Simulation summary

MgO₃Sn₂(010) slab [P2₁/m, No. 11], 8.0 Å thick film; GGA-PBEsol; calculated energy gap 1.4 eV
antifluorite Rb₂S(111) slab [Fm-3m, No. 225], 18.1 Å thick film; PBE+D3; calculated energy gap 1.8 eV
ordered Sb₂TeSe₀.₂₅S₁.₇₅ [Pm, No. 6]; LDA; calculated energy gap 0.4 eV
ordered CdS₀.₅Se₀.₅(11-20) slab [R-3m, No. 166], 5.9 Å thick film; GGA-PBEsol; calculated energy gap 0.0 eV